ordered AlP$_{0.6}$As$_{0.2}$Sb$_{0.2}$ (R3m, rhombohedral) / MACE-MPA-0 (machine-learned potential) / shear modulus (VRH average): 36.00 GPa / Hill-averaged Young's modulus: 94.25 GPa / elastic constant C$_{11}$: 136.9 GPa / elastic constant C$_{12}$: 57.09 GPa / elastic constant C$_{13}$: 51.36 GPa / elastic constant C$_{33}$: 147.0 GPa
LiCuSc2Se4 (I-42m) / PET-OMat-S (machine-learned potential) / shear modulus (VRH average): 10.20 GPa / Hill-averaged Young's modulus: 28.39 GPa / elastic constant C$_{11}$: 55.22 GPa / elastic constant C$_{12}$: 42.14 GPa / elastic constant C$_{13}$: 38.30 GPa / elastic constant C$_{33}$: 48.51 GPa
Cr6PdPtN2 (Fm-3m) / MACE-MPA-0 (machine-learned potential) / shear modulus (VRH average): 85.04 GPa / Hill-averaged Young's modulus: 214.8 GPa / highest Γ-point phonon frequency of the simulation cell: 496.0 1/cm / ν$_H$: 0.263 / polycrystalline P-wave velocity: 5.282 km s⁻¹ / transverse sound velocity v$_t$ of the polycrystalline aggregate: 2.997 km s⁻¹
ordered In$_{0.4}$Ga$_{0.4}$Al$_{0.2}$N (R3m, rhombohedral) / PET-OMat-S (machine-learned potential) / shear modulus (VRH average): 80.76 GPa / Hill-averaged Young's modulus: 204.4 GPa / elastic constant C$_{11}$: 264.8 GPa / elastic constant C$_{12}$: 84.99 GPa / elastic constant C$_{13}$: 71.98 GPa / elastic constant C$_{33}$: 324.9 GPa
NaAgHgGeSSe3 (P1) / DFT (PBEsol) / shear modulus (VRH average): 10.67 GPa / Hill-averaged Young's modulus: 28.66 GPa / highest Γ-point phonon frequency of the simulation cell: 357.1 1/cm / ν$_H$: 0.343 / polycrystalline P-wave velocity: 2.874 km s⁻¹ / transverse sound velocity v$_t$ of the polycrystalline aggregate: 1.404 km s⁻¹
MgAl$_2$Se$_4$ (P-42m, tetragonal) / r2SCAN meta-GGA / shear modulus (VRH average): 22.45 GPa / Hill-averaged Young's modulus: 57.65 GPa / elastic constant C$_{11}$: 66.94 GPa / elastic constant C$_{12}$: 47.50 GPa / elastic constant C$_{13}$: 29.39 GPa
Ba2Ag2AsSb (P-6m2) / DFT (PBEsol) / shear modulus (VRH average): 29.47 GPa / Hill-averaged Young's modulus: 73.46 GPa / elastic constant C$_{11}$: 108.4 GPa / elastic constant C$_{12}$: 39.26 GPa / elastic constant C$_{13}$: 26.50 GPa / elastic constant C$_{33}$: 58.05 GPa
wurtzite AlAs / DFT (PBEsol) / shear modulus (VRH average): 37.98 GPa / Hill-averaged Young's modulus: 96.96 GPa / ΔE relative to the ZB phase: 4.69 meV atom⁻¹ / ν$_H$: 0.277 / empirically estimated Vickers hardness: 5.735 GPa [observed: AlAs (F-43m): shear modulus 42.4 GPa, Young's modulus 116 GPa; AlAs (zincblende, F-43m): Poisson's ratio 0.26, Vickers hardness 5 GPa]
MgCuZn2 (P4/mmm) / PET-OMAD-S (machine-learned potential) / shear modulus (VRH average): 31.10 GPa / Hill-averaged Young's modulus: 82.46 GPa / elastic constant C$_{11}$: 97.56 GPa / elastic constant C$_{12}$: 82.94 GPa / elastic constant C$_{13}$: 70.28 GPa / elastic constant C$_{33}$: 81.24 GPa
ordered Ga$_{0.75}$Al$_{1.25}$AsBi (R3m, rhombohedral) / PET-OMAD-S (machine-learned potential) / shear modulus (VRH average): 24.02 GPa / Hill-averaged Young's modulus: 62.13 GPa / elastic constant C$_{11}$: 83.05 GPa / elastic constant C$_{12}$: 32.74 GPa / elastic constant C$_{13}$: 31.12 GPa / elastic constant C$_{33}$: 95.63 GPa
Ag$_2$CdGeSe$_2$Te$_2$ (C2, monoclinic) / PET-MAD-S 1.6 (machine-learned potential) / shear modulus (VRH average): 12.98 GPa / Hill-averaged Young's modulus: 35.46 GPa / ν$_H$: 0.366 / polycrystalline P-wave velocity: 3.257 km s⁻¹ / transverse sound velocity v$_t$ of the polycrystalline aggregate: 1.498 km s⁻¹ / Debye temperature (elastic): 163.2 K
W$_3$Ti (Pm-3n, cubic) / PET-OMAD-S (machine-learned potential) / shear modulus (VRH average): 124.4 GPa / Hill-averaged Young's modulus: 320.3 GPa / elastic constant C$_{11}$: 489.3 GPa / elastic constant C$_{12}$: 131.1 GPa / elastic constant C$_{44}$: 97.16 GPa / ν$_H$: 0.287
EuIr3B2 (P6/mmm) / PET-OMat-S (machine-learned potential) / shear modulus (VRH average): 125.3 GPa / Hill-averaged Young's modulus: 317.1 GPa / elastic constant C$_{11}$: 389.8 GPa / elastic constant C$_{12}$: 122.2 GPa / elastic constant C$_{13}$: 154.9 GPa / elastic constant C$_{33}$: 387.9 GPa
Ti3Ge4Si2 (C222) / PET-MAD-S 1.6 (machine-learned potential) / shear modulus (VRH average): 82.01 GPa / Hill-averaged Young's modulus: 198.7 GPa / ν$_H$: 0.211 / polycrystalline P-wave velocity: 6.127 km s⁻¹ / transverse sound velocity v$_t$ of the polycrystalline aggregate: 3.706 km s⁻¹ / Debye temperature (elastic): 492.9 K
Rb2LiIrI6 (P-3m1) / PET-OMAD-S (machine-learned potential) / shear modulus (VRH average): 6.86 GPa / Hill-averaged Young's modulus: 16.35 GPa / elastic constant C$_{11}$: 18.05 GPa / elastic constant C$_{12}$: 4.42 GPa / elastic constant C$_{13}$: 3.40 GPa / elastic constant C$_{33}$: 21.18 GPa
Al$_2$PBi (Pmc2$_1$, orthorhombic) / PET-OMAD-S (machine-learned potential) / shear modulus (VRH average): 28.47 GPa / Hill-averaged Young's modulus: 73.56 GPa / ν$_H$: 0.292 / polycrystalline P-wave velocity: 4.493 km s⁻¹ / transverse sound velocity v$_t$ of the polycrystalline aggregate: 2.436 km s⁻¹ / Debye temperature (elastic): 275.2 K
MgSnN$_2$ (I-42d, tetragonal) / PET-OMAD-S (machine-learned potential) / shear modulus (VRH average): 58.79 GPa / Hill-averaged Young's modulus: 152.6 GPa / elastic constant C$_{11}$: 168.2 GPa / elastic constant C$_{12}$: 99.36 GPa / elastic constant C$_{13}$: 105.8 GPa / elastic constant C$_{33}$: 173.9 GPa
ZnTl$_2$Se$_4$ (I-42m, tetragonal) / PET-MAD-S 1.6 (machine-learned potential) / shear modulus (VRH average): 16.73 GPa / Hill-averaged Young's modulus: 42.65 GPa / elastic constant C$_{11}$: 45.58 GPa / elastic constant C$_{12}$: 23.54 GPa / elastic constant C$_{13}$: 25.81 GPa / elastic constant C$_{33}$: 42.48 GPa
HgZn$_5$S$_3$Se$_3$ (P3m1, trigonal) / PET-OMat-S (machine-learned potential) / shear modulus (VRH average): 26.63 GPa / Hill-averaged Young's modulus: 69.26 GPa / elastic constant C$_{11}$: 97.91 GPa / elastic constant C$_{12}$: 38.47 GPa / elastic constant C$_{13}$: 34.28 GPa / elastic constant C$_{33}$: 111.3 GPa
monoclinic YNbO$_4$ / DFT (PBEsol) / shear modulus (VRH average): 68.47 GPa / Hill-averaged Young's modulus: 179.0 GPa / highest Γ-point phonon frequency of the simulation cell: 800.6 1/cm / ν$_H$: 0.307 / polycrystalline P-wave velocity: 6.607 km s⁻¹ / transverse sound velocity v$_t$ of the polycrystalline aggregate: 3.485 km s⁻¹
PtCuAl$_2$ (I4/mmm, tetragonal) / PET-OMat-S (machine-learned potential) (remark: doubtful: it relaxed to a cell whose proportions differ from the given one's by over 8%) / shear modulus (VRH average): 39.28 GPa / Hill-averaged Young's modulus: 108.8 GPa / elastic constant C$_{11}$: 237.2 GPa / elastic constant C$_{12}$: 89.90 GPa / elastic constant C$_{13}$: 149.5 GPa / elastic constant C$_{33}$: 163.6 GPa
Cd$_2$Pt$_3$Si (R-3m, rhombohedral) / HSE06 hybrid DFT / shear modulus (VRH average): 61.91 GPa / Hill-averaged Young's modulus: 165.7 GPa / elastic constant C$_{11}$: 263.6 GPa / elastic constant C$_{12}$: 115.8 GPa / elastic constant C$_{13}$: 116.0 GPa / elastic constant C$_{33}$: 322.5 GPa
NaFe$_2$IO$_6$ (R3, rhombohedral) / SevenNet-0 (machine-learned potential) / shear modulus (VRH average): 32.90 GPa / Hill-averaged Young's modulus: 85.74 GPa / elastic constant C$_{11}$: 148.6 GPa / elastic constant C$_{12}$: 80.04 GPa / elastic constant C$_{13}$: 31.68 GPa / elastic constant C$_{33}$: 100.3 GPa
Ba$_2$GeO$_4$ (Ama2, orthorhombic) / SevenNet-l3i5 (machine-learned potential) / shear modulus (VRH average): 26.63 GPa / Hill-averaged Young's modulus: 69.94 GPa / ν$_H$: 0.313 / polycrystalline P-wave velocity: 4.331 km s⁻¹ / transverse sound velocity v$_t$ of the polycrystalline aggregate: 2.259 km s⁻¹ / Debye temperature (elastic): 283.6 K